DFT results

SevenNet-0 (machine-learned potential) run on CuIn (P4/mmm) finished: formation energy = 0.1 eV per atom